{"formula": "SiMe3(OEt) adsorbed on TiN(111), with a full layer of O in the places of the next N", "case": "molecular adsorbate, areal density 1.08 nm⁻²", "xc": "rev-vdW-DF2", "remark": "not checked against measurements; an idealized termination; a bond of the surface opens", "adsorption energy (negative if bound) [eV]": -0.87}
{"formula": "cyclo[C(CH3)CH2CH2CH2CH] adsorbed on Ir(111)", "xc": "RPBE//rev-vdW-DF2", "remark": "the same calculation in rev-vdW-DF2 missed its lab check", "adsorption energy E_ads (negative = bound) [eV]": 0.21, "formation energy with CH4(g) and H2(g) as reference states [eV]": 6.19}